DFT results

Calculations on Zr₄PdAu in I422 with HSE06 yield a heat of formation of -0.44 eV/atom. With r2SCAN, we obtain for RuIn₃ in P4₂/mnm a heat of formation of -0.24 eV/atom.